amorphous HfO₂ with 6.7 OH groups/nm², F atom (bonded to 2 Hf of the surface) of reacted XeF2 (split into Xe (with no bond to the surface) and 2 × F (on Hf)), 0.84 nm⁻² coverage by HSE06 ΔSCF on r2SCAN+rVV10 geometries (remark: not checked against measurements; one small patch, and a learned potential made the glass; other products may be lower) -> F 1s BE shift (reference: F attached to Xe in XeF₂ vapor) -2.33 eV